| compound | case | functional | remark | result |
|---|---|---|---|---|
| a free-standing (110) film of 2 cation layers cut from tetragonal (P42/nmc) ZrO2 | indexed on a 3.6 × 3.6 × 5.2 Å cell, with 2 H2O taken up on each face per 26 Å² cell | r2SCAN on r2SCAN+rVV10 geometries | the same calculation in r2SCAN+rVV10 missed its lab check | surface energy per unit area (mean of both faces, relative to the crystal and free H2O at 0 K) -0.24 J/m² |
| O at the (20-21)[1-210] symmetric tilt grain boundary in hcp Ru | substituting on the most compressed Ru site, one solute atom per 0.72 nm² | DFT (r2SCAN) | this method missed its lab check | solute binding energy relative to an interstitial site in bulk Ru, negative if bound 0.20 eV |